Calculated properties

Q: What does DD-PBE0 on HSE06 geometries give for C_O-La_Zr in monoclinic ZrO2 (charge 0, spin 1/2, on the O site with 4 Zr at a mean 2.21 Å, about C1 symmetry, nucleus: Zr with 6 O at 2.02 to 2.39 Å and 1 C at 2.15 Å, 2.15 Å from the atom with the most spin) (remark: the isotropic part is numerically unsure by about 3 MHz; the isotropic part lacks core polarization)?
A: The ⁹¹Zr Fermi contact term A_iso is 9.81 MHz.